{"formula": "pristine (1̄11) facet of monoclinic-phase ZrO₂", "case": "ordered monolayer of the carboxylic acid C12H25NO2 (R-COOH → RCOO* + H*, R = 11-aminoundecyl, H* on a surface anion), grafting density 4.51 molecules/nm², 2 per simulation cell", "xc": "rev-vdW-DF2", "remark": "this kind of calculation missed its lab check", "monolayer thickness (top atom of the uncoated surface to top atom of the molecules, excluding H) [Å]": 13.1}
{"formula": "(0001) face of bare cobalt", "case": "ordered monolayer of the carboxylic acid C8H8O2 (R-COOH → RCOO* + ½ H2, R = benzyl), grafting density 3.81 molecules/nm², 2 per simulation cell", "xc": "rev-vdW-DF2", "remark": "this kind of calculation missed its lab check", "monolayer thickness (top atom of the uncoated surface to top atom of the molecules, excluding H) [Å]": 6.6}
{"formula": "β-Ga₂O₃, clean (010) surface", "case": "ordered monolayer of the carboxylic acid C11H5F17O2 (R-COOH → RCOO* + H*, R = 1H,1H,2H,2H-perfluorodecyl, H* on a surface anion), grafting density 2.91 molecules/nm², 2 per simulation cell", "xc": "rev-vdW-DF2", "remark": "this kind of calculation missed its lab check", "monolayer thickness (top atom of the uncoated surface to top atom of the molecules, excluding H) [Å]": 12.2}
{"formula": "(111) face of bare nickel", "case": "ordered monolayer of the thiol C8H18S (R-SH → RS* + ½ H2, R = octyl), grafting density 5.5 molecules/nm², 2 per simulation cell", "xc": "rev-vdW-DF2", "remark": "this kind of calculation missed its lab check", "monolayer thickness (top atom of the uncoated surface to top atom of the molecules, excluding H) [Å]": 11.4}
{"formula": "(110) face of bare tantalum", "case": "ordered monolayer of the phosphonic acid C2H7O3P (R-PO(OH)2 → RPO3H* + ½ H2, R = ethyl), grafting density 3.72 molecules/nm², 2 per simulation cell", "xc": "rev-vdW-DF2", "remark": "this kind of calculation missed its lab check", "monolayer thickness (top atom of the uncoated surface to top atom of the molecules, excluding H) [Å]": 5.0}
{"formula": "(111) face of bare platinum", "case": "ordered monolayer of the thiol C11H24OS (R-SH → RS* + ½ H2, R = 11-hydroxyundecyl), grafting density 5 molecules/nm², 1 per simulation cell", "xc": "rev-vdW-DF2", "remark": "this kind of calculation missed its lab check", "monolayer thickness (top atom of the uncoated surface to top atom of the molecules, excluding H) [Å]": 14.9}
{"formula": "(111) face of bare rhodium", "case": "ordered monolayer of the phosphonic acid C2H7O3P (R-PO(OH)2 → RPO3H* + ½ H2, R = ethyl), grafting density 3.22 molecules/nm², 1 per simulation cell", "xc": "rev-vdW-DF2", "remark": "this kind of calculation missed its lab check", "monolayer thickness (top atom of the uncoated surface to top atom of the molecules, excluding H) [Å]": 4.5}
{"formula": "bare WC(0001), ending in W", "case": "ordered monolayer of the carboxylic acid C5H10O2 (R-COOH → RCOO* + ½ H2, R = butyl), grafting density 5.47 molecules/nm², 2 per simulation cell", "xc": "rev-vdW-DF2", "remark": "this kind of calculation missed its lab check; a carboxylate has bent over, and binds through its carbon too", "monolayer thickness (top atom of the uncoated surface to top atom of the molecules, excluding H) [Å]": 6.7}
{"formula": "clean hexagonal La₂O₃(0001)", "case": "ordered monolayer of the phosphonic acid C12H27O3P (R-PO(OH)2 → RPO3H* + H*, R = dodecyl, H* on a surface anion), grafting density 4.99 molecules/nm², 2 per simulation cell", "xc": "rev-vdW-DF2", "remark": "this kind of calculation missed its lab check; protons moved, so the layer isn't quite the equation's product; includes a rearrangement of the surface", "monolayer thickness (top atom of the uncoated surface to top atom of the molecules, excluding H) [Å]": 17.4}
{"formula": "(0001) face of bare titanium", "case": "ordered monolayer of the carboxylic acid C11H5F17O2 (R-COOH → RCOO* + ½ H2, R = 1H,1H,2H,2H-perfluorodecyl), grafting density 3.37 molecules/nm², 1 per simulation cell", "xc": "rev-vdW-DF2", "remark": "this kind of calculation missed its lab check; r2SCAN+rVV10's magnetism here may be an artefact; a carboxylate has bent over, and binds through its carbon too; without spin, though the layer may be magnetic", "monolayer thickness (top atom of the uncoated surface to top atom of the molecules, excluding H) [Å]": 13.7}
{"formula": "Si(111), with one OH on each top Si atom", "case": "ordered monolayer of the aminosilane C14H16F17NSi (O-H* + R-SiMe2(NMe2) → O-SiMe2R* + HNMe2, R = 1H,1H,2H,2H-perfluorodecyl), grafting density 3.13 molecules/nm², 2 per simulation cell", "xc": "rev-vdW-DF2", "remark": "this kind of calculation missed its lab check", "monolayer thickness (top atom of the uncoated surface to top atom of the molecules, excluding H) [Å]": 13.8}
{"formula": "adsorbate-free θ-phase TaN(0001) with Ta as the top layer", "case": "ordered monolayer of the amine C10H6F17N (R-NH2 → RNH2*, R = 1H,1H,2H,2H-perfluorodecyl), grafting density 3.84 molecules/nm², 2 per simulation cell", "xc": "rev-vdW-DF2", "remark": "this kind of calculation missed its lab check", "monolayer thickness (top atom of the uncoated surface to top atom of the molecules, excluding H) [Å]": 15.5}
{"formula": "bare (110)-oriented RuAl surface", "case": "ordered monolayer of the alcohol C10H5F17O (R-OH → RO* + ½ H2, R = 1H,1H,2H,2H-perfluorodecyl), grafting density 2.66 molecules/nm², 1 per simulation cell", "xc": "rev-vdW-DF2", "remark": "this kind of calculation missed its lab check; r2SCAN+rVV10's magnetism here may be an artefact", "monolayer thickness (top atom of the uncoated surface to top atom of the molecules, excluding H) [Å]": 11.5}